Formula, Symmetry, Case, expt., Method, Remark, Result
Rb₂RuNOF₅, I4mm, -, -, optB86b-vdW, -, E_f -2.1 eV per atom
Ba₃SrCa₃, R3, -, -, r2SCAN meta-GGA, -, maximum local magnetic moment 0.08 μB; net magnetization 0.00 T; magnitude of the spin polarization at the Fermi level 0.00 %; energy by which FM order is favored over the best competing order -43 meV per magnetic atom
Hf₃Al₃C₅, P6₃/mmc, -, -, r2SCAN meta-GGA, -, density ρ 8.61 g/cm³; energy relative to the most stable decomposition products -4 meV atom⁻¹; cohesive energy per atom 6.92 eV per atom; DOS at the Fermi level 0.07 per eV per atom
Be₂AlVO₆, C2, "temperature: 300, grain: 20", -, HSE06 hybrid DFT, -, phonon thermal conductivity along c at room temperature from Boltzmann transport calculations with the HSE06 hybrid functional 19.04 W/mK
TlBF₄, Pnma, -, -, r2SCAN+rVV10, -, shear modulus G 6 GPa; Young modulus 18 GPa
Ta₂SiTe₄, P-1, -, -, HSE06 hybrid DFT, -, theoretical minimum direct band gap 0.65 eV
CuNbO₃, C2/m, -, -, "r2SCAN+U with the gap of HSE06, with independent particles", -, Im(ñ) of the film at 193 nm 1.26; film refractive index at 193 nm 2.05
Bi13O20, P23, -, -, r2SCAN meta-GGA, -, magnetization M 0.0 μB per atom
PaB₁₂, Fm-3m, -, -, "r2SCAN, with independent particles", -, Im(ñ) of the film at 365 nm 2.94; film refractive index at 365 nm 2.97
CaMg₆Zn₃, P6₃mc, -, -, "r2SCAN, for the best-conducting or the mean polarisation", -, ħω_p of the lowest plasmon (most conductive polarisation or polarisation average) 11.30 eV
NaMgScTeSe₂, Imm2, -, -, r2SCAN meta-GGA, -, density ρ 4.41 g/cm³; energy relative to the most stable decomposition products 90 meV atom⁻¹; cohesive energy per atom 3.85 eV per atom
CsSc₂SbO₆, R-3, temperature: 300, -, Boltzmann equation in the hybrid HSE06, -, "directionally averaged HSE06 κ_L at room temperature 4.64 W/mK; LTC in the most thermally resistive direction at room temperature from the phonon Boltzmann equation at the HSE06 level 1.15 W/mK; HSE06 Boltzmann-transport lattice thermal conductivity anisotropy (highest/lowest direction) at room temperature 5.57; mean frequency-normalised phonon linewidth at room temperature from HSE06 Boltzmann transport 1.80 %; relative coherence contribution to the lattice thermal conductivity at room temperature (BTE, HSE06) 4.00 %"
Ca5Co2Sc2O12, C2, -, -, r2SCAN+U, -, E_f -2.8 eV per atom
ScTc, Pm-3m, -, -, r2SCAN meta-GGA, -, E_f 0.0 eV per atom
Li₆TaTe₄I₃, R3, -, -, PBE0, -, theoretical minimum direct band gap 3.45 eV; density ρ 4.08 g/cm³; energy relative to the most stable decomposition products 68 meV atom⁻¹
Ni₇O₈, Fm-3m, "double counting: following, bands: r2scan, kelvin: 600, wavelength: 633", -, r2SCAN+DMFT at 600 K with no U on the anions, -, "633 nm optical reflectivity within DMFT 18 %; α(633 nm) from DMFT 9.2 per μm; DMFT absorption onset (α = 5 μm⁻¹) in the insulating state 1.4 eV; α_sol (200 nm film, DMFT) 71 %"
NaSn2As2, R-3m, -, -, G0W0 from r2SCAN, -, G0W0 electron lifetime at 2 eV 11.8 fs; inelastic mean free path (IMFP) of 2 eV electrons from G₀W₀ 6.0 nm; inelastic mean free path (IMFP) of 5 eV electrons from G₀W₀ 1.5 nm; hot-hole lifetime at 2 eV (G0W0) 3.2 fs; G0W0 hole inelastic mean free path at 2 eV 1.7 nm
LuBiO2, R-3m, -, -, r2SCAN meta-GGA, -, E_f -2.6 eV per atom
K₃As₄OBr₂Cl₄F₇, P1, -, -, HSEsol, -, E_f -1.8 eV per atom
ordered W₀.₂₅Mo₀.₇₅S₂, Pmmn, -, -, Boltzmann equation in r2SCAN+rVV10, relaxed again to a volume 8% larger than its try's, "fraction of the phonon thermal conductivity carried by interband tunneling at room temperature (r2SCAN BTE) 0.19 %; lattice thermal conductivity anisotropy ratio κ_max/κ_min at room temperature (BTE, r2SCAN) 19.12; minimum over directions of the lattice thermal conductivity (LTC) at room temperature using r²SCAN with a dispersion correction 3.65 W/mK; mean relative phonon linewidth at room temperature (dispersion-corrected r2SCAN) 0.2 %; κ_l,avg (300 K, phonon BTE, r2SCAN) 46.72 W/mK"
AlSb, F-43m, "gap: HSE06, wavelength: 775, thickness: 500", refractive index = 3.5 (at the band gap energy), "an independent-particle absorption spectrum (r2SCAN, shifted to HSE06's gap)", -, theoretical absorption onset relative to the band gap 0.98 eV; index of refraction n for 775 nm light 3.35; birefringence at 775 nm 0.000
Cu₁₂FeAl₃S₁₆, I-43m, (100) slab, -, r2SCAN meta-GGA, -, WF 5.7 eV
AlGe8As, R3m, "wavelength: 940, thickness: 800, diameter: 10, bias: 2.8, gap: HSE06, bands: hse06", -, AMSET (on HSE06's bands), -, photodiode electron mobility μ_n 3054.1 cm²/(V s); μ_h (photodiode) 2198.8 cm²/(V s)
PtGe₂, Pnnm, -, -, r2SCAN meta-GGA, -, E_f -0.3 eV per atom
Rb2TlInSe4, I-42m, "temperature: 600, bands: hse06, doping: 19", -, "Boltzmann transport with scattering in proportion to the density of states (r2SCAN's bands fitted to HSE06's, with spin-orbit coupling)", -, "Seebeck coefficient at 600 K and an electron concentration of 10¹⁹ cm⁻³ (scattering rate proportional to the DOS) -213 μV K⁻¹; S (p = 10¹⁹ cm⁻³, T = 600 K, 1/τ ∝ DOS) 330 μV K⁻¹"
Ta₄ReSi₂As, I4/mcm, -, -, DFT (PBEsol), -, bulk modulus 238 GPa
RbCrV₃O₈, Cm, temperature: 300, -, Boltzmann equation in r2SCAN+U, -, "mean phonon Γ/ω (r2SCAN+U, 300 K) 2.5 %; coherence fraction κ_C/κ_L at room temperature (r2SCAN+U, BTE) 6.33 %"
NbMo₂Tc₃, P-3m1, (01-12) slab, -, r2SCAN+rVV10, -, γ_surf 3.3 J/m2
NaCuIn2Te4, I-4, -, -, r2SCAN meta-GGA, -, bulk modulus 36 GPa
ordered Sn₀.₅Ge₀.₅O₂, Cmmm, "temperature: 300, grain: 20, mass of: Ge, mass: 118.7", -, "Boltzmann equation in r2SCAN, with Ge's mass set to 118.7", -, "relative coherence contribution to the lattice thermal conductivity at room temperature (BTE, r2SCAN, one element's mass changed) 0.76 %; four-phonon contribution to the total scattering rate of heat-carrying phonons at room temperature with one element's mass modified (BTE, r2SCAN) 3.4 %; phonon MFP at 50% κ_L accumulation at room temperature from the r2SCAN BTE with the atomic mass of one element modified 65.4 nm; κ_ph,a (300 K, r2SCAN BTE, modified mass for one atomic species) 31.27 W/mK; κ_l,b (300 K, BTE, r2SCAN, mass substitution on one element) 26.85 W/mK; lattice thermal conductivity along the c axis at room temperature (BTE, r2SCAN, one element's mass modified) 35.72 W/mK"
ordered CdTe₀.₅S₀.₅, P-4m2, carriers: both, -, "HSE06 with spin-orbit coupling where it matters, averaged at 300 K, over all directions", -, HSE06 mean hole effective mass m_h* 0.49 m_0
Ni₂SiO₆, P-31m, -, -, r2SCAN meta-GGA, -, shear modulus G 171 GPa; Young modulus 428 GPa